rev-vdW-DF2 run on bare Cu(100), ordered monolayer of the carboxylic acid C13H23F3O2 (R-COOH → RCOO* + ½ H2, R = 12,12,12-trifluorododecyl), 3.16 molecules per nm², 1 per cell (remark: this kind of calculation missed its lab check; such tilts were far too large) finished: angle between the chain axis and the surface normal = 55 degrees
rev-vdW-DF2 run on unfunctionalized AlN(10-10), ordered monolayer of the sulfonic acid C4H10O3S (R-SO3H → RSO3* + H*, R = butyl, H* on a surface anion), areal density 3.24 nm⁻², 1-molecule supercell (remark: this kind of calculation missed its lab check; such tilts were far too large) finished: angle between the chain axis and the surface normal = 60 degrees
rev-vdW-DF2 run on pristine (111) facet of Ni, ordered monolayer of the phosphonic acid C18H39O3P (R-PO(OH)2 → RPO3H* + ½ H2, R = octadecyl), areal density 3.21 nm⁻², 1-molecule supercell (remark: this kind of calculation missed its lab check; such tilts were far too large) finished: angle between the chain axis and the surface normal = 56 degrees
rev-vdW-DF2 run on unfunctionalized GaN(10-10), ordered monolayer of the thiol C6H5F9S (R-SH → RS* + H*, R = 1H,1H,2H,2H-perfluorohexyl, H* on a surface anion), areal density 3.04 nm⁻², 1-molecule supercell (remark: this kind of calculation missed its lab check; such tilts were far too large) finished: angle between the chain axis and the surface normal = 45 degrees